Simulation summary

compound & space group & method & result \\
\hline
HgCdS2 & I-42d & r²SCAN+rVV10 and r²SCAN & 11 component of the elastic stiffness tensor in Voigt notation 72.5 GPa; 12 component of the elastic stiffness tensor in Voigt notation 57.6 GPa; 13 component of the elastic stiffness tensor in Voigt notation 57.8 GPa; 33 component of the elastic stiffness tensor in Voigt notation 73.3 GPa; 44 component of the elastic stiffness tensor in Voigt notation 22.5 GPa; 66 component of the elastic stiffness tensor in Voigt notation 22.1 GPa \\
eulytine (Bi$_{4}$Si$_{3}$O$_{12}$) & - & r²SCAN & 11 component of the elastic stiffness tensor in Voigt notation 144 GPa; 12 component of the elastic stiffness tensor in Voigt notation 26.0 GPa; 44 component of the elastic stiffness tensor in Voigt notation 53.5 GPa \\
SrCa$_{3}$Hf$_{4}$O$_{12}$ & Pm & r²SCAN & 46 component of the elastic stiffness tensor in Voigt notation -1.1 GPa \\
CaSc$_{2}$TiO$_{6}$ & R3 & r²SCAN & 11 component of the elastic stiffness tensor in Voigt notation 305 GPa; 12 component of the elastic stiffness tensor in Voigt notation 148 GPa; 13 component of the elastic stiffness tensor in Voigt notation 103 GPa; 33 component of the elastic stiffness tensor in Voigt notation 249 GPa; 44 component of the elastic stiffness tensor in Voigt notation 73.2 GPa; 14 component of the elastic stiffness tensor in Voigt notation 9.7 GPa \\